the aqueous cleavage of the Sc-O bond of ScF2(H2O)-OSc(OH)2(H2O) (a cluster model of Sc2O3) by acid hydrolysis with H3O⁺, 3 further explicit waters, etchant at 1 mol/L, hydrolysis by LC-ωPBE-D3(BJ)/SMD//B3LYP-D4 (remark: this method missed its lab check; includes the metal's uptake of water; the metal may hold too few waters; forms with a further bridge, which can be much lower, were left out) => G(reactant complex) − G(separated reactants) at 25 °C -120.9 kJ/mol, Gibbs free energy of activation for Sc–O bond cleavage at 25 °C relative to the separated reactants -73.3 kJ/mol
bare Co(0001), O atom (bonded to C, and to Co of the surface; one of 3 alike) of intact adsorbed W(CO)6, coverage 1.19 per nm² by PBEsol ΔSCF on r2SCAN+rVV10 geometries (remark: its lab check passed, but had no case like this; at best metastable, as a reacted form is lower) => O 1s core-level binding energy relative to EF (calibrated against one experimental peak) 531.39 eV
amorphous SiO2 with 4.1 OH per nm², band of the umbrella of CH3 bonded to C (mixed with the bend of CH bonded to two C and Ru; C-C stretch of CH bonded to two C and Ru; one mode per cell) at the reacting site before the step O-H* + O-Ru(EtCp)* → (O)2Ru* + EtCpH (earlier: Ru(EtCp)(dmpd) binds at O-H and loses dmpd as Hdmpd; dmpd = 2,4-dimethylpentadienyl), 1.5 nm² cell by r2SCAN+rVV10 (remark: one small patch, and a learned potential made the glass) => assigned motion's contribution to the vibrational band 39 %
wurtzite ZnO (P63mc), Mg on Zn's site next to Sn on Zn's site, charge +1, spin 1/2, about Cs symmetry, nucleus: O with 1 Mg at 1.96 Å and 3 Zn at 1.97 to 2.02 Å, 3.18 Å from the atom with the most spin by PBEsol on HSE06 geometries (remark: probably depends on the cell's size) => ¹⁷O isotropic hyperfine coupling constant -19.0 MHz, electron–nuclear dipolar coupling constant T for ¹⁷O (A∥ = A_iso + 2T) -1.00 MHz, ¹⁷O nuclear quadrupole coupling e²Qq/h 2.12 MHz, integrated spin magnetization in the atom's Voronoi volume 0.012 electrons
amorphous InZnO_x (In/Zn = 1/2), O atom (bonded to 3 Zn; 3.12 Å from the defect) at interstitial H (charge -1; as H on metal; nearest metals Zn at 1.6 Å, Zn at 1.7 Å, Zn at 3.2 Å, Zn at 3.2 Å and Zn at 3.2 Å) by r2SCAN meta-GGA (remark: such values missed their lab check; a learned potential made the glass; usually not the lowest form at this charge) => ¹⁷O quadrupole coupling constant (C_Q) 2.77 MHz, EFG asymmetry parameter η 0.68
•N≡Si2Ga dangling bond with an added F, near the interface of Si3N4 on polar-face Al0.25Ga0.75N, interface 1, a-Si3N4 on the metal face of Al0.25Ga0.75N(0001), 1.1 Å into the Si3N4 by HSE06 hybrid DFT (remark: one site in one model; the site was built around H, so may be tight; a lower structure may be missing; the passivant doesn't stay bonded at the defect; the defect moves or rebonds away from this site; not checked against measurements) => E_bind of F (isolated-atom reference, positive = stable against loss of the atom), same charge -1 with and without the atom 1.14 eV, energy gain on capture of a neutral F atom from vacuum (Fermi level at the centre of the Al0.25Ga0.75N gap, positive if exothermic) 1.14 eV, BE w.r.t. free F atom (positive = bound, EF at Al0.25Ga0.75N CB edge) 2.46 eV
subsurface nitrogen occupying an interstitial position in Si-terminated PtSi(011), cell convention b < a < c, N, 1.3 nm⁻², most stable site located 2.37–4.73 Å under the surface by rev-vdW-DF2 => N local vibrational mode (LVM) frequency, lowest of three, host frozen 466 1/cm, ν_mid(N) (middle of 3 modes, fixed host) 606 1/cm, highest of the three N normal-mode frequencies in a rigid host 741 1/cm
interstitial O near the interface of SiO2 on the polar faces of 4H-SiC (model 3), 0.3 Å into the 4H-SiC from interface 1, the Si face, (0001), of 4H-SiC against SiO2, bonded to 2 Si at charge 0, bonded to 2 Si at charge -2 by TASK (remark: one site in one model; a metastable level in HSE06; its depth differs with its charge; the same calculation in HSE06 missed its lab check) => (-1/-2) charge transition level above the VBM of 4H-SiC 0.54 eV
MoN (Pnma), interstitial S, most stable site, S taken from S2 gas by r2SCAN+rVV10 on rescaled r2SCAN geometries (remark: not checked against measurements; the defect's cell may have distorted, which slightly raises its energy; the small cell strains the interstitial, raising its energy) => solution energy E_sol excluding zero-point energy 3.37 eV, solution energy E_sol with r²SCAN ZPE 3.42 eV
silicon vacancy close to the interface between an Al2O3 overlayer and 4H-SiC(0001), 0.8 Å into the 4H-SiC from interface 1, the Si face, (0001), of 4H-SiC against Al2O3, at a site bonded to 3 C + 1 O, Fermi level at the VBM of 4H-SiC, against Si by r2SCAN meta-GGA (remark: one site in one model; includes a wider rearrangement of the stack; not checked against measurements) => E_form(q = -2) 10.30 eV
Ge(100)-(2×1), with one OH and one H on each dimer, and every OH on the same side of the row, surface O atom (bonded to H, and to Si of the adsorbate; donating an H bond to O; 0.2 Å above the adsorbate-free surface's top heavy atom) beside reacted SiH2Cl2 (split into Cl2H2OSi (with OH from the slab, with no bond to the surface) and H (on Ge)), coverage 0.78 per nm² by HSE06 ΔSCF on r2SCAN+rVV10 geometries (remark: its lab check passed, but had no case like this; other products may be lower) => O 1s binding energy (referenced to the vacuum level of the adsorbate-free surface, calibrated to one measured line) 536.88 eV
reaction Ru(hfac)2(CO)2(g) + 3/2 CH3OH(g) → Ru(s) + 4 CF3CHO(g) + C2H4(g) + 7/2 CO(g), hfac: hexafluoroacetylacetonate by rev-vdW-DF2 (remark: this method missed its lab check, putting depositions too far uphill) => E_elec(products) − E_elec(reactants) 6.33 eV, reaction free energy at 200 °C with each gas at 1 bar 0.65 eV, reaction free energy at 300 °C with each gas at 1 bar -0.41 eV, reaction free energy at 400 °C with each gas at 1 bar -1.46 eV